| Compound | Space group | Functional | Bulk modulus B [GPa] |
|---|---|---|---|
| triclinic AlF₃H₂O₂Pb | P-1 | r²SCAN+rVV10 | 60 |